With r²SCAN+rVV10, we obtain for the reaction O-H* + O-SiH2(NEt2)* → (O)2SiH2* + HNEt2 (later ligand exchange; following O-H* + SiH2(NEt2)2 → O-SiH2(NEt2)* + HNEt2; the grafted Si is bonded to one O of the surface) on amorphous SiO₂ with 4.1 OH/nm² (A = 1.45 nm² per surface cell) (remark: one patch of a glass that a learned potential made) a Bader charge on the reacting O atom in the transition state of -1.59 e, a Bader charge on the reacting H atom in the transition state of 0.54 e, a Bader charge on the reacting Si atom in the transition state of 3.05 e and a Bader charge on the reacting N atom in the transition state of -1.41 e.
Calculations on the reaction Ru(tmm)(CO)3 → Ru(tmm)(CO)2* + CO (Ru(tmm)(CO)3 = tricarbonyl(trimethylenemethane)ruthenium) at a full inhibitor layer of butylphosphonic acid (bound by BuPO3H2 + OH* → PC4H10O3* + H2O; 3.3 per nm²), less one molecule per cell, on amorphous HfO₂ with 6.7 OH/nm² (A = 1.19 nm² per cell) with r²SCAN+rVV10 (remark: an unconfirmed saddle; one patch of a glass that a learned potential made) yield a Bader charge on the reacting O atom in the transition state of -1.22 e, a Bader charge on the reacting Ru atom in the transition state of 0.90 e and a Bader charge on the reacting C atom in the transition state of 1.14 e.
Calculations on the reaction O-H* + Mo(NtBu)2(NMe2)2 → O-Mo(NtBu)2(NMe2)* + HNMe2 (Mo(NtBu)2(NMe2)2 = bis(tert-butylimido)bis(dimethylamido)molybdenum) at a full inhibitor layer of (dimethylamino)trimethylsilane (bound by SiMe3(NMe2) + H* → SiC3H9* + C2H7N; 2.7 per nm²) on amorphous Al₂O₃ with 7.2 OH/nm² (A = 1.11 nm² per cell) with r²SCAN+rVV10 (remark: one patch of a glass that a learned potential made; the slab has a lower form) yield a Bader charge on the reacting O atom in the transition state of -1.48 e, a Bader charge on the reacting H atom in the transition state of 0.57 e, a Bader charge on the reacting Mo atom in the transition state of 2.29 e and a Bader charge on the reacting N atom in the transition state of -1.21 e.